Relaxed structures from a DFT study of interstitial Pd in HfZrO4 (P21)

They can include metastable forms and reference structures, such as a clean host or a free molecule. Learned potentials proposed many of the starting structures, and made any amorphous part.

A periodic cell (Hf16O64PdZr16, charge +2), relaxed in r2SCAN with forces of up to 0.16 eV/Å left:
97
Lattice="-0.0046 0 10.5321 10.0993 0 5.2652 -0.0023 10.1551 5.266" pbc="T T T"
O 2.208 0.807 1.848
Zr 1.188 2.565 2.486
Zr 3.877 0.045 2.75
O 2.883 3.239 3.384
O 0.218 1.294 3.844
O 5.231 1.277 3.83
O 0.182 6.368 3.9
O 0.21 3.829 4.067
O 2.865 0.712 4.532
O 7.91 0.768 4.524
O 2.824 5.869 4.688
Hf 3.871 2.49 5.149
Hf 1.188 0 5.423
Hf 1.125 5.093 5.472
O 2.204 3.309 5.966
O 7.288 3.289 5.978
O 2.211 8.399 5.98
O 4.893 1.226 6.429
O 4.859 6.346 6.45
O 9.925 1.298 6.461
O 4.893 3.782 6.705
O 2.189 0.741 7.143
O 7.252 0.707 7.149
O 2.144 5.797 7.23
O 7.2 5.77 7.218
Zr 6.286 2.528 7.719
Zr 1.183 2.551 7.71
Zr 1.183 7.645 7.726
Zr 6.239 7.615 7.738
Zr 8.943 0.034 8.044
Zr 3.88 5.054 7.98
Zr 8.93 5.098 8.077
O 2.916 3.224 8.551
O 7.978 3.259 8.614
O 7.953 8.334 8.602
O 2.89 8.373 8.585
O 5.233 1.184 9.031
O 0.197 1.283 9.119
O 5.159 6.338 9.077
O 0.146 6.383 9.146
O 5.337 3.708 9.321
O 0.172 3.83 9.324
O 0.202 8.909 9.306
O 5.28 8.916 9.287
O 2.84 0.644 9.742
O 7.917 0.755 9.805
O 2.673 5.93 9.798
O 7.923 5.854 9.813
Hf 3.897 2.321 10.173
Hf 3.899 7.737 10.29
Hf 8.96 2.537 10.354
Hf 8.951 7.651 10.352
Hf 1.152 0.005 10.694
Hf 6.36 5.008 10.659
Hf 0.955 5.138 10.697
Hf 6.272 10.149 10.676
O 2.28 3.337 11.111
Pd 3.65 4.815 11.082
O 7.298 3.271 11.244
O 7.272 8.363 11.227
O 2.239 8.391 11.253
O 4.838 6.335 11.588
O 4.898 1.301 11.67
O 9.925 1.277 11.717
O 9.887 6.376 11.757
O 9.912 3.823 11.936
O 4.904 8.833 11.89
O 9.927 8.914 11.913
O 4.992 3.903 12.166
O 7.228 0.704 12.433
O 7.208 5.807 12.426
O 2.032 5.749 12.559
Zr 6.276 2.506 13.034
Zr 1.189 7.621 13.012
Zr 6.284 7.615 13.004
Zr 3.863 10.069 13.233
Zr 8.94 0.004 13.302
Zr 8.9 5.106 13.326
Zr 3.814 5.084 13.633
O 7.925 3.285 13.89
O 2.923 8.257 13.865
O 7.936 8.357 13.868
O 5.257 6.355 14.421
O 0.21 8.905 14.576
O 5.263 8.874 14.577
O 5.203 3.8 14.73
O 7.899 5.845 15.089
Hf 8.922 2.531 15.613
Hf 8.913 7.669 15.619
Hf 3.902 7.67 15.662
Hf 6.257 10.14 15.939
Hf 6.257 5.083 15.989
O 7.24 8.358 16.495
O 9.811 6.387 17.024
O 9.94 3.817 17.188
O 4.874 8.904 17.186
O 9.93 8.896 17.172

A periodic cell (Hf16O64PdZr16, charge +4), relaxed in r2SCAN with forces of up to 0.21 eV/Å left:
97
Lattice="-0.0046 0 10.5321 10.0993 0 5.2652 -0.0023 10.1551 5.266" pbc="T T T"
Zr 1.145 2.539 2.487
Zr 3.881 0.019 2.655
O 2.793 3.152 3.462
O 0.176 1.257 3.812
O 5.154 1.264 3.783
O 0.241 6.339 3.845
O 0.161 3.801 4.091
O 2.756 0.607 4.332
O 4.989 3.752 4.631
O 2.739 5.992 4.724
Hf 3.659 2.231 5.206
Hf 1.095 5.102 5.5
O 2.264 3.436 6.028
O 2.264 8.473 6.005
O 7.375 3.262 6.064
O 4.987 1.228 6.4
O 9.944 1.267 6.447
O 4.853 6.332 6.454
O 2.381 0.936 6.86
O 7.323 0.638 7.05
O 5.206 3.854 7.194
O 7.306 5.905 7.187
O 2.118 5.789 7.273
Zr 1.19 2.555 7.687
Zr 1.203 7.606 7.71
Zr 6.24 7.624 7.71
Zr 6.447 2.359 7.769
Zr 3.865 5.036 8.048
Zr 8.951 5.125 8.08
O 2.846 3.191 8.626
O 2.913 8.319 8.553
O 7.946 8.382 8.602
O 7.788 3.485 8.787
O 0.19 1.253 9.067
O 5.132 1.314 9.055
O 0.167 6.349 9.139
O 5.199 6.342 9.051
O 5.281 8.925 9.222
O 0.149 3.79 9.327
O 0.187 8.863 9.294
O 2.731 0.555 9.544
O 7.796 0.916 9.626
O 7.972 5.916 9.804
O 4.83 3.939 9.932
O 2.734 5.882 9.894
Hf 3.63 2.139 10.307
Hf 8.953 7.657 10.33
Hf 3.939 7.75 10.257
Hf 8.929 2.549 10.373
Hf 6.272 0.019 10.629
Hf 0.937 5.096 10.65
Hf 6.291 10.122 10.606
Hf 6.466 5.056 10.694
Hf 1.146 10.092 10.658
O 2.284 3.462 11.183
O 2.272 8.402 11.249
O 7.282 8.352 11.211
O 7.28 3.301 11.307
Pd 3.688 4.867 11.265
O 4.926 6.366 11.535
O 4.946 1.316 11.648
O 9.943 1.248 11.672
O 9.883 6.378 11.743
O 4.917 8.843 11.834
O 9.951 8.894 11.881
O 9.892 3.805 11.954
O 2.375 1.021 12.078
O 7.292 0.759 12.336
O 7.236 5.838 12.429
O 4.996 3.981 12.475
O 2.319 5.664 12.498
Zr 6.306 2.446 13.045
Zr 1.249 7.63 13.016
Zr 6.258 7.609 13.002
Zr 3.909 10.103 13.17
Zr 8.883 5.103 13.35
Zr 8.958 10.106 13.29
O 2.973 8.275 13.82
O 7.939 8.329 13.873
O 7.842 3.353 13.962
Zr 3.83 4.938 13.952
O 5.28 6.327 14.453
O 0.239 8.871 14.531
O 5.293 8.927 14.514
O 7.867 0.815 14.958
O 7.922 5.815 15.137
Hf 8.917 2.499 15.592
Hf 8.899 7.61 15.634
Hf 3.93 7.69 15.642
Hf 1.12 10.114 15.92
Hf 6.29 5.018 16.132
O 7.298 8.452 16.483
O 9.949 6.378 17.033
O 4.906 8.912 17.12
O 9.955 3.814 17.214
O 9.986 8.874 17.179
Zr 8.943 10.134 18.524

A periodic cell (Hf16O64PdZr16), relaxed in r2SCAN with forces of up to 0.19 eV/Å left:
97
Lattice="-0.0046 0 10.5321 10.0993 0 5.2652 -0.0023 10.1551 5.266" pbc="T T T"
O 2.049 0.467 2.066
Zr 1.197 2.511 2.485
Zr 3.873 0.012 2.808
O 2.903 3.249 3.331
O 0.189 1.307 3.887
O 5.242 1.285 3.855
O 0.176 6.394 3.891
O 0.2 3.857 4.068
O 7.91 0.803 4.547
O 2.869 0.756 4.584
O 2.867 5.822 4.621
Hf 3.877 2.552 5.117
Hf 1.169 0.047 5.433
Hf 6.255 0.031 5.419
Hf 1.16 5.116 5.446
O 2.175 8.32 5.936
O 2.186 3.299 5.951
O 7.285 3.307 5.979
O 4.873 1.281 6.435
O 9.839 1.303 6.51
O 4.837 6.361 6.5
O 4.87 3.821 6.696
O 2.146 0.741 7.191
O 7.214 0.712 7.17
O 2.135 5.78 7.214
O 7.174 5.774 7.239
Zr 1.161 2.589 7.713
Zr 6.258 2.559 7.72
Zr 1.215 7.691 7.719
Zr 6.219 7.616 7.769
Zr 8.924 0.045 8.055
Zr 3.846 5.066 8.074
Zr 8.912 5.11 8.103
O 2.908 3.184 8.551
O 7.993 3.238 8.586
O 2.93 8.34 8.606
O 7.949 8.348 8.606
O 5.257 1.174 9.029
O 0.091 6.463 9.1
O 0.206 1.329 9.156
O 5.183 6.319 9.167
O 5.321 3.73 9.321
O 0.206 3.896 9.323
O 0.201 8.941 9.323
O 5.264 8.898 9.321
O 2.915 0.468 9.771
O 7.909 0.746 9.835
O 7.891 5.83 9.845
O 2.682 6.018 9.757
Hf 3.891 2.238 10.184
Hf 8.941 2.575 10.361
Hf 3.874 7.665 10.36
Hf 8.933 7.652 10.368
Hf 0.889 5.311 10.641
Hf 1.174 0.061 10.747
Hf 6.206 5.048 10.722
Pd 3.135 4.393 11.09
O 2.144 2.496 11.201
O 7.292 3.284 11.24
O 7.26 8.388 11.227
O 2.215 8.435 11.254
O 4.88 1.272 11.709
O 9.903 1.323 11.748
O 9.903 6.391 11.74
O 4.843 6.395 11.755
O 9.91 3.858 11.928
O 4.896 8.892 11.888
O 9.908 8.919 11.915
O 5.06 3.899 12.117
O 7.222 0.696 12.446
O 7.212 5.839 12.447
O 2.048 5.859 12.497
Zr 6.282 2.539 13.041
Zr 6.226 7.64 12.99
Zr 1.167 7.675 13.021
Zr 3.846 10.077 13.227
Zr 8.934 0.043 13.342
Zr 8.883 5.136 13.296
Zr 3.876 5.132 13.449
O 2.949 8.219 13.824
O 7.965 3.288 13.886
O 7.925 8.37 13.874
O 5.28 6.364 14.444
O 0.204 8.947 14.605
O 5.259 8.869 14.583
O 5.232 3.826 14.682
O 7.917 5.834 15.125
Hf 8.958 2.587 15.638
Hf 3.887 7.646 15.646
Hf 8.874 7.723 15.608
Hf 6.229 5.103 15.998
Hf 6.243 10.133 15.961
O 7.205 8.348 16.516
O 9.765 6.474 17.053
O 9.997 3.882 17.166
O 4.857 8.892 17.202
O 9.905 8.957 17.179

A periodic cell (Hf16O64PdZr16, charge +1, atomic moments summing to 1 μB), relaxed in r2SCAN with forces of up to 0.10 eV/Å left:
97
Lattice="-0.0046 0 10.5321 10.0993 0 5.2652 -0.0023 10.1551 5.266" pbc="T T T"
O 2.188 0.752 1.882
Zr 1.193 2.564 2.458
Zr 3.879 0.048 2.764
O 2.903 3.244 3.354
O 0.214 1.278 3.845
O 5.24 1.277 3.843
O 0.183 6.365 3.886
O 0.218 3.825 4.051
O 2.869 0.729 4.549
O 7.909 0.77 4.529
O 2.846 5.854 4.637
Hf 3.874 2.51 5.134
Hf 1.188 0.002 5.421
Hf 6.265 0.012 5.422
Hf 1.147 5.093 5.448
O 2.206 3.3 5.959
O 7.273 3.281 5.974
O 2.21 8.375 5.974
O 4.887 1.26 6.439
O 9.91 1.283 6.465
O 4.856 6.355 6.465
O 4.884 3.802 6.706
O 2.179 0.741 7.155
O 7.242 0.711 7.164
O 2.155 5.789 7.186
O 7.197 5.777 7.22
Zr 6.274 2.54 7.727
Zr 1.179 2.552 7.711
Zr 1.209 7.624 7.745
Zr 6.237 7.623 7.743
Zr 8.937 0.018 8.05
Zr 3.873 5.069 8.005
Zr 8.925 5.099 8.075
O 2.91 3.235 8.562
O 7.984 3.255 8.606
O 7.958 8.328 8.6
O 2.904 8.401 8.587
O 5.224 1.196 9.05
O 0.196 1.28 9.121
O 5.169 6.335 9.104
O 0.113 6.373 9.123
O 5.347 3.712 9.324
O 0.18 3.827 9.312
O 0.209 8.895 9.322
O 5.283 8.909 9.3
O 2.62 6.026 9.712
O 2.841 0.645 9.762
O 7.91 0.753 9.81
O 7.915 5.847 9.822
Hf 3.877 2.338 10.206
Hf 8.964 2.538 10.343
Hf 3.902 7.719 10.308
Hf 8.946 7.639 10.361
Hf 6.33 5.024 10.697
Hf 0.971 5.132 10.68
Pd 3.597 4.795 11.009
O 2.17 3.188 11.145
O 7.322 3.278 11.246
O 7.279 8.386 11.229
O 2.241 8.398 11.257
O 4.892 1.299 11.682
O 9.921 1.277 11.72
O 4.897 6.404 11.671
O 9.906 6.367 11.739
O 9.926 3.822 11.925
O 4.897 8.886 11.893
O 9.942 8.895 11.933
O 5.053 3.887 12.14
O 7.228 0.692 12.434
O 7.234 5.828 12.436
O 2.049 5.755 12.535
Zr 6.289 2.508 13.037
Zr 1.192 7.619 13.006
Zr 6.253 7.627 12.986
Zr 3.86 10.094 13.249
Zr 8.941 0.001 13.311
Zr 8.901 5.101 13.31
Zr 3.861 5.083 13.557
O 7.941 3.278 13.892
O 2.921 8.27 13.86
O 7.939 8.35 13.87
O 5.268 6.355 14.428
O 0.206 8.899 14.589
O 5.258 8.876 14.578
O 5.217 3.806 14.711
O 7.899 5.825 15.101
Hf 8.927 2.534 15.621
Hf 8.904 7.656 15.61
Hf 3.897 7.657 15.653
Hf 6.25 10.139 15.944
Hf 6.248 5.084 15.993
Hf 1.153 10.153 15.974
O 7.236 8.352 16.498
O 9.831 6.385 17.01
O 9.906 3.827 17.18
O 4.873 8.904 17.189
O 9.93 8.895 17.18

A periodic cell (Hf16O64PdZr16, charge -2), relaxed in r2SCAN with forces of up to 0.17 eV/Å left:
97
Lattice="-0.0046 0 10.5321 10.0993 0 5.2652 -0.0023 10.1551 5.266" pbc="T T T"
O 1.955 0.489 1.976
Zr 1.004 2.48 2.545
Zr 3.858 0.075 2.79
O 0.187 6.298 3.8
O 0.165 1.225 3.931
O 5.408 1.208 3.936
O 2.415 3.894 3.856
O 2.867 0.659 4.625
O 7.96 0.703 4.59
Hf 3.836 2.498 4.96
Hf 1.311 4.927 5.341
Hf 6.233 0.001 5.426
O 7.241 3.282 5.936
O 2.197 8.366 5.945
O 2.209 3.137 6.076
O 4.832 1.3 6.429
O 9.818 1.272 6.506
O 4.852 6.395 6.463
O 4.866 3.854 6.629
O 2.163 5.731 7.147
O 2.107 0.643 7.233
O 7.183 0.67 7.191
O 7.184 5.776 7.187
Zr 6.201 2.563 7.677
Zr 1.194 7.6 7.678
Zr 6.22 7.638 7.741
Zr 1.177 2.53 7.765
Zr 3.869 0.022 8.007
Zr 3.875 5.086 8.032
Zr 8.884 5.059 8.06
O 2.917 3.239 8.579
O 7.9 3.192 8.582
O 2.881 8.287 8.586
O 7.948 8.308 8.594
O 5.226 1.28 9.042
O 0.184 6.335 9.088
O 5.228 6.352 9.12
O 0.197 1.257 9.174
O 0.175 3.813 9.316
O 5.277 3.824 9.28
O 0.19 8.864 9.321
O 5.233 8.879 9.313
O 10.096 3.787 9.391
O 7.918 0.721 9.808
O 2.847 5.812 9.8
O 7.887 5.819 9.803
O 2.872 0.708 9.853
Hf 3.917 2.49 10.254
Hf 3.853 7.625 10.327
Hf 8.951 7.564 10.348
Hf 8.87 2.517 10.415
Hf 1.173 5.074 10.68
Hf 6.203 5.115 10.689
Hf 1.154 10.126 10.724
O 2.121 3.257 11.086
O 7.271 3.333 11.241
O 2.185 8.339 11.217
O 7.261 8.326 11.206
O 5.07 1.244 11.578
O 9.921 6.311 11.683
O 4.859 6.415 11.723
O 9.896 1.254 11.763
O 4.959 3.921 11.876
O 9.88 8.849 11.906
O 4.867 8.917 11.897
O 9.945 3.78 11.953
O 7.283 0.688 12.44
O 2.187 5.826 12.393
O 7.218 5.821 12.437
Pd 3.379 2.681 12.757
Zr 6.194 2.521 12.986
Zr 1.196 7.607 13.007
Zr 6.233 7.647 12.954
Zr 8.923 5.069 13.276
Zr 8.907 10.13 13.314
Zr 3.837 5.207 13.434
O 2.923 8.354 13.83
O 7.931 3.23 13.865
O 7.935 8.317 13.874
O 5.279 6.407 14.424
O 5.271 8.929 14.544
O 5.225 3.864 14.587
O 0.212 8.845 14.595
O 7.918 5.789 15.086
O 2.845 6.082 15.124
Hf 8.906 2.549 15.607
Hf 8.944 7.579 15.607
Hf 3.903 7.726 15.637
Hf 6.298 10.099 15.926
Hf 6.209 5.106 15.955
Hf 1.151 10.143 15.982
O 7.259 8.301 16.488
O 9.904 6.34 16.974
O 9.889 3.822 17.187
O 4.885 8.922 17.192
O 9.914 8.864 17.198
Zr 8.93 10.146 18.617

A periodic cell (Hf16O64PdZr16, charge -1, atomic moments summing to 0.9 μB), relaxed in r2SCAN with forces of up to 0.16 eV/Å left:
97
Lattice="-0.0046 0 10.5321 10.0993 0 5.2652 -0.0023 10.1551 5.266" pbc="T T T"
O 2.004 0.54 1.96
Zr 0.954 2.495 2.515
Zr 3.862 0.015 2.816
O 2.494 3.828 3.807
O 0.191 6.301 3.805
O 0.154 1.23 3.913
O 5.367 1.222 3.922
O 0.026 3.785 4.101
O 2.86 0.694 4.617
O 7.942 0.714 4.576
Hf 3.858 2.511 5.031
Hf 1.309 4.937 5.333
Hf 6.234 0 5.426
O 7.227 3.268 5.926
O 2.208 8.376 5.953
O 2.202 3.159 6.067
O 4.835 1.29 6.445
O 9.823 1.272 6.499
O 4.855 6.385 6.46
O 4.857 3.838 6.621
O 2.165 5.737 7.141
O 2.114 0.652 7.225
O 7.181 0.671 7.192
O 7.184 5.774 7.177
Zr 6.212 2.558 7.688
Zr 1.192 7.599 7.679
Zr 6.23 7.631 7.736
Zr 1.166 2.531 7.759
Zr 3.866 0.014 8.017
Zr 3.875 5.095 8.031
Zr 8.883 5.077 8.06
O 2.909 3.247 8.572
O 7.913 3.197 8.579
O 2.885 8.287 8.594
O 7.951 8.307 8.595
O 5.225 1.283 9.066
O 0.189 6.339 9.091
O 5.232 6.352 9.124
O 0.188 1.256 9.168
O 0.179 3.813 9.309
O 5.272 3.825 9.279
O 0.191 8.867 9.323
O 5.236 8.877 9.322
O 2.867 0.719 9.84
O 7.903 0.719 9.816
O 2.851 5.807 9.802
O 7.888 5.817 9.804
Hf 3.898 2.512 10.239
Hf 3.859 7.616 10.34
Hf 8.954 7.572 10.35
Hf 8.875 2.517 10.403
Hf 1.173 5.077 10.678
Hf 6.207 5.106 10.69
Hf 1.156 10.129 10.721
O 2.114 3.248 11.102
O 7.259 3.317 11.232
O 2.193 8.345 11.219
O 7.267 8.336 11.209
O 4.996 1.272 11.632
O 9.935 6.312 11.678
O 4.861 6.401 11.73
O 9.892 1.254 11.755
O 9.935 3.783 11.937
O 4.941 3.897 11.895
O 4.871 8.909 11.903
O 9.893 8.855 11.91
O 7.262 0.702 12.443
O 2.187 5.816 12.397
O 7.222 5.815 12.432
Pd 3.363 2.618 12.805
Zr 6.234 2.531 12.991
Zr 1.197 7.609 13.004
Zr 6.24 7.649 12.958
Zr 8.936 5.082 13.275
Zr 8.894 10.119 13.322
Zr 3.858 5.218 13.415
O 2.925 8.344 13.836
O 7.942 3.237 13.855
O 7.944 8.305 13.87
O 5.283 6.402 14.421
O 5.215 3.849 14.571
O 0.212 8.851 14.594
O 5.271 8.928 14.558
O 7.92 5.787 15.085
O 2.849 6.055 15.118
Hf 8.903 2.549 15.599
Hf 8.94 7.586 15.615
Hf 3.904 7.714 15.638
Hf 6.217 5.099 15.949
Hf 6.266 10.124 15.945
Hf 1.16 10.147 15.977
O 7.257 8.322 16.487
O 9.906 6.341 16.977
O 9.865 3.825 17.173
O 4.888 8.917 17.198
O 9.918 8.866 17.199
Zr 8.928 10.143 18.61

A periodic cell (Hf16O64PdZr16, charge -4), relaxed in r2SCAN with forces of up to 0.39 eV/Å left:
97
Lattice="-0.0046 0 10.5321 10.0993 0 5.2652 -0.0023 10.1551 5.266" pbc="T T T"
Pd 1.781 0.449 2.428
Zr 1.14 2.906 2.473
O 2.842 3.392 3.452
O 5.26 1.328 3.936
O 0.182 1.378 3.895
O 0.168 6.391 3.915
O 0.113 3.908 4.177
O 7.841 0.701 4.605
O 2.902 0.727 4.689
O 2.884 5.732 4.661
Hf 3.84 2.569 5.135
Hf 1.155 0.021 5.425
Hf 6.184 0.06 5.512
Hf 1.168 5.132 5.566
O 1.916 7.911 5.81
O 2.165 3.214 6.048
O 7.164 3.247 5.989
O 4.813 1.339 6.541
O 9.858 1.38 6.51
O 4.852 6.4 6.495
O 4.845 3.877 6.718
O 7.167 0.724 7.245
O 7.176 5.79 7.22
O 2.096 0.524 7.253
O 2.107 5.749 7.284
Zr 1.198 7.767 7.723
Zr 6.176 2.575 7.791
Zr 6.24 7.622 7.765
Zr 1.283 2.463 7.918
Zr 8.973 0.056 8.032
Zr 8.878 5.144 8.137
Zr 3.851 5.21 8.113
Zr 4.034 10.098 8.06
O 3.123 8.071 8.535
O 7.918 3.279 8.636
O 2.918 3.482 8.618
O 7.96 8.291 8.612
O 5.108 1.289 9.178
O 0.177 6.397 9.168
O 5.291 6.368 9.209
O 0.192 3.822 9.389
O 5.24 3.829 9.4
O 0.085 8.925 9.382
O 5.317 8.909 9.377
O 2.295 1.46 9.59
O 7.868 0.784 9.843
O 2.875 5.844 9.938
O 7.872 5.827 9.884
Hf 3.751 2.604 10.43
Hf 8.93 2.568 10.427
Hf 3.881 7.641 10.391
Hf 8.934 7.659 10.385
Hf 6.186 0.034 10.674
Hf 1.113 5.19 10.69
Hf 6.198 5.093 10.758
O 2.124 8.313 11.138
O 7.176 8.329 11.228
O 7.234 3.3 11.273
O 2.174 3.509 11.304
O 4.89 1.319 11.72
O 9.908 1.285 11.727
O 4.837 6.38 11.775
O 9.819 6.354 11.798
O 9.73 8.911 11.809
O 4.817 8.945 11.949
O 9.913 3.81 12.025
O 4.827 3.859 12.012
O 7.169 0.743 12.469
O 2.028 5.758 12.521
O 7.175 5.756 12.515
Zr 6.191 2.595 13.033
Zr 1.139 7.645 12.981
Zr 6.239 7.646 13.002
Zr 8.863 0.015 13.296
Zr 8.931 5.1 13.361
Zr 3.807 5.175 13.393
Zr 3.814 10.076 13.453
O 3.021 7.985 13.666
O 7.965 8.298 13.848
O 7.882 3.289 13.918
O 10.031 1.317 14.323
O 5.231 6.367 14.451
O 0.212 8.91 14.503
O 5.415 8.867 14.519
O 5.208 3.847 14.626
O 7.884 5.817 15.151
O 3.293 9.647 15.423
Hf 3.819 7.657 15.611
Hf 8.883 7.651 15.632
Hf 8.886 2.534 15.657
Hf 1.346 10.052 15.871
Hf 6.18 5.09 15.989
O 7.267 8.401 16.534
O 9.852 6.433 17.049
O 9.754 3.945 17.148
O 4.958 8.877 17.199
O 9.882 8.927 17.176

A periodic cell (Hf16O64PdZr16, charge -3, atomic moments summing to 0.7 μB), relaxed in r2SCAN with forces of up to 0.31 eV/Å left:
97
Lattice="-0.0046 0 10.5321 10.0993 0 5.2652 -0.0023 10.1551 5.266" pbc="T T T"
Pd 1.767 0.36 2.454
Zr 1.118 2.844 2.479
O 2.862 3.317 3.418
O 5.265 1.336 3.942
O 0.162 1.364 3.909
O 0.164 6.385 3.916
O 0.134 3.896 4.149
O 7.845 0.706 4.61
O 2.878 5.704 4.649
O 2.893 0.715 4.674
Hf 3.838 2.574 5.14
Hf 1.149 0.028 5.463
Hf 6.184 0.059 5.514
Hf 1.161 5.121 5.556
O 1.922 7.912 5.808
O 2.155 3.205 6.045
O 7.172 3.255 5.989
O 4.814 1.339 6.541
O 9.864 1.387 6.528
O 4.85 6.408 6.487
O 4.841 3.881 6.705
O 7.174 5.789 7.216
O 2.1 0.537 7.269
O 7.161 0.729 7.25
O 2.105 5.748 7.276
Zr 1.185 7.716 7.709
Zr 6.178 2.59 7.78
Zr 6.253 7.623 7.756
Zr 1.278 2.468 7.926
Zr 8.933 0.056 8.045
Zr 8.876 5.145 8.131
Zr 3.86 5.222 8.1
Zr 4.076 10.116 8.079
O 3.079 8.115 8.548
O 7.922 3.278 8.638
O 2.918 3.492 8.611
O 7.959 8.299 8.619
O 5.114 1.306 9.189
O 0.179 6.389 9.168
O 5.284 6.387 9.201
O 0.189 3.812 9.393
O 5.25 3.854 9.373
O 0.126 8.945 9.362
O 5.307 8.917 9.376
O 2.315 1.473 9.617
O 7.86 0.781 9.853
O 2.876 5.842 9.934
O 7.878 5.835 9.881
Hf 8.925 2.571 10.428
Hf 3.787 2.656 10.39
Hf 3.87 7.649 10.393
Hf 8.938 7.667 10.392
Hf 6.167 0.04 10.681
Hf 1.124 5.17 10.7
Hf 6.203 5.113 10.753
O 2.123 8.319 11.157
O 7.185 8.34 11.234
O 7.225 3.3 11.267
O 2.183 3.472 11.321
O 4.826 1.331 11.743
O 9.893 1.288 11.747
O 4.837 6.388 11.773
O 9.819 6.357 11.799
O 9.758 8.928 11.828
O 9.907 3.812 12.015
O 4.834 3.87 11.986
O 4.822 8.946 11.951
O 7.141 0.744 12.475
O 2.03 5.743 12.523
O 7.178 5.761 12.512
Zr 6.192 2.61 13.03
Zr 1.139 7.633 12.983
Zr 6.236 7.645 13.006
Zr 8.851 0.019 13.3
Zr 8.926 5.098 13.364
Zr 3.805 5.157 13.383
Zr 3.825 10.077 13.455
O 3.017 7.985 13.665
O 7.977 8.307 13.846
O 7.886 3.286 13.917
O 10.05 1.295 14.343
O 5.223 6.364 14.442
O 0.21 8.903 14.507
O 5.422 8.869 14.522
O 5.208 3.849 14.619
O 7.883 5.83 15.146
O 3.295 9.644 15.417
Hf 3.814 7.651 15.601
Hf 8.898 7.661 15.626
Hf 8.885 2.53 15.659
Hf 1.343 10.058 15.827
Hf 6.18 5.098 15.979
O 7.273 8.407 16.528
O 9.856 6.428 17.04
O 9.78 3.937 17.169
O 4.958 8.886 17.211
O 9.881 8.927 17.18

A periodic cell (Hf16O64PdZr16, charge +4), relaxed in r2SCAN with forces of up to 0.14 eV/Å left:
97
Lattice="-0.0046 0 10.5321 10.0993 0 5.2652 -0.0023 10.1551 5.266" pbc="T T T"
O 2.151 0.724 1.967
Zr 1.225 2.563 2.481
O 2.886 3.317 3.34
O 0.144 6.339 3.837
O 0.161 1.308 3.912
O 5.253 1.264 3.86
O 0.157 3.814 4.054
O 2.781 5.859 4.493
O 2.792 0.838 4.589
O 7.95 0.759 4.671
Hf 3.888 2.556 5.084
Hf 1.145 5.074 5.395
Hf 1.153 0.047 5.46
O 7.252 3.325 5.924
O 2.205 3.336 5.97
O 2.29 8.435 6.055
O 4.902 1.275 6.402
O 4.887 6.373 6.436
O 9.948 1.289 6.483
O 4.837 3.858 6.576
O 7.246 5.688 7.07
O 2.143 5.825 7.113
O 2.077 0.813 7.173
O 7.361 0.807 7.243
Zr 6.2 2.704 7.634
Zr 1.164 2.603 7.714
Zr 1.196 7.587 7.73
Zr 6.402 7.382 7.927
Zr 3.633 0.001 8.044
Zr 9.181 0.04 8.02
Zr 3.796 5.046 7.989
Zr 8.937 5.037 8.043
Zr 3.816 10.14 8.215
O 2.879 3.231 8.603
O 7.904 3.271 8.631
O 2.793 8.329 8.698
O 7.91 8.484 8.709
O 5.176 1.298 8.912
O 5.107 6.276 9.099
O 0.14 6.364 9.145
O 0.218 1.307 9.16
O 0.186 3.831 9.3
O 5.215 3.766 9.255
O 0.175 8.901 9.354
O 7.724 6 9.621
O 2.746 5.766 9.732
O 2.849 0.777 9.825
O 5.032 8.87 9.786
O 7.751 0.626 9.907
Hf 8.935 7.636 10.348
Hf 3.858 2.531 10.38
Hf 8.888 2.572 10.388
Hf 3.699 7.465 10.366
Hf 6.178 5.028 10.591
Hf 1.223 0.023 10.728
Hf 1.13 5.053 10.695
Hf 6.25 10.129 10.712
O 7.187 3.241 11.187
O 2.209 3.298 11.239
O 7.312 8.315 11.297
O 2.369 8.564 11.399
O 9.849 1.274 11.722
O 9.874 6.343 11.711
O 4.927 6.419 11.699
O 4.836 1.266 11.782
O 9.876 3.807 11.882
O 4.826 3.857 11.871
O 9.976 8.879 11.95
O 7.288 5.601 12.269
O 2.214 5.914 12.325
O 5.294 9.056 12.54
O 7.33 0.878 12.64
Zr 6.199 2.63 13.024
Zr 6.458 7.25 12.981
Zr 1.179 7.625 13.035
Zr 8.977 5.047 13.324
Zr 3.827 5.102 13.281
Zr 9.012 0.039 13.41
O 7.926 3.324 13.912
O 2.878 8.351 13.936
O 7.844 8.547 13.884
Pd 6.423 9.965 13.907
O 5.146 6.401 14.347
O 5.234 3.857 14.544
O 0.24 8.893 14.635
O 7.721 6.086 14.83
O 5.139 9.048 15.118
Hf 8.918 2.542 15.626
Hf 3.8 7.542 15.659
Hf 8.957 7.636 15.674
Hf 6.193 5.135 15.888
Hf 6.275 10.017 16.569
O 7.35 8.28 16.674
O 9.877 6.348 16.984
O 9.93 3.802 17.188
O 9.975 8.887 17.234
O 5.103 8.865 17.751
